DFT results

Calculations on the (010) surface of Cu2 O7 V2 in Fdd2 (slab thickness = 5.1 Å) with WC (remark: not the ground state) yield a total magnetic moment per atom of 0.17 μB per atom.
Calculations on LaCr2Si2C in P4/mmm with HSE yield a total magnetic moment per atom of 0.58 μB per atom.
Calculations on the (111) surface of Rb2RuI6 in Fm-3m (6.4 Å film) with HISS yield a total magnetic moment per atom of 0.22 μB per atom.
With HSE, we obtain for the (100) surface of Co1 Ir3 in Imm2 (slab thickness = 6.7 Å) a total magnetic moment per atom of 1.02 μB per atom.
Calculations on a (100) film of MgZn3O4 (about 11 Å thick, with Cu for the outermost Zn) with r²SCAN yield a total magnetic moment per atom of 0.13 μB per atom.
With HSE, we obtain for the (110) surface of Co1 Fe2 Mn1 Ni2 in P4mm (slab thickness = 6.9 Å) a total magnetic moment per atom of 2.26 μB per atom.
With HSE12, we obtain for Cl1 Cr1 S1 in Pmmn a total magnetic moment per atom of 1.00 μB per atom.
Calculations on the (11-20) surface of Al4 Co3 in R3m (slab thickness = 4.1 Å) with WC yield a total magnetic moment per atom of 0.56 μB per atom.
Calculations on Fe5 Ga1 V4 in P4/mmm with GGA-PBEsol yield a total magnetic moment per atom of 0.23 μB per atom.
Calculations on the (10-10) surface of Ba1 Mn1 P2 Se8 in P-3 (slab thickness = 10.5 Å) with HSE12s yield a total magnetic moment per atom of 0.25 μB per atom.
With r²SCAN, we obtain for the (110) surface of Co2 Mg1 V1 in P4/mmm (slab thickness = 4.0 Å) (remark: doubtful) a total magnetic moment per atom of 0.26 μB per atom.
Calculations on the (010) surface of Co1 O6 Re1 Sr2 in P21/c (slab thickness = 5.5 Å) with GGA-PBEsol (remark: not the ground state) yield a total magnetic moment per atom of 0.20 μB per atom.
With HSEsol, we obtain for a (010) film of Ba3Cu2O5 (about 8 Å thick (on the ordered crystal's own axes), with Ca for the outermost Ba) a total magnetic moment per atom of 0.10 μB per atom.
Calculations on CeTiGe in P4/nmm with MS-PBEl yield a total magnetic moment per atom of 0.68 μB per atom.
Calculations on S2 V1 in R3m with r2SCAN+D3(BJ) yield a total magnetic moment per atom of 0.32 μB per atom.
Calculations on Co4 Ir1 Ti1 in F-43m with DFT-LDA yield a total magnetic moment per atom of 1.00 μB per atom.
Calculations on the (100) surface of P1 S1 U1 in P4/nmm (slab thickness = 7.4 Å) with GGA-PBEsol yield a total magnetic moment per atom of 0.61 μB per atom.
Calculations on the (010) surface of La2 Ni1 O6 Ti1 in P21/c (slab thickness = 5.5 Å) with optPBE-vdW yield a total magnetic moment per atom of 0.20 μB per atom.
Calculations on a 2D form of 2H-VSe2 (3 ML) with HSE06+D3(BJ) yield a total magnetic moment per atom of 0.33 μB per atom.
Calculations on Co1 Si1 in R-3m with r2SCAN+SOC yield a total magnetic moment per atom of 0.44 μB per atom.
Calculations on a 2D form of Cd1 I4 V1 in C2/m (2 ML) with DFT-LDA yield a total magnetic moment per atom of 0.50 μB per atom.
With HSE12, we obtain for a 2D form of I6 Mg2 V1 in C2/m (2 ML) a total magnetic moment per atom of 0.33 μB per atom.
Calculations on Cl2 O2 Os1 in I4/mmm with DFT-LDA yield a total magnetic moment per atom of 0.00 μB per atom.
With HSE12s, we obtain for the (100) surface of α-Sr2VO4 (slab thickness = 3.8 Å) a total magnetic moment per atom of 0.14 μB per atom.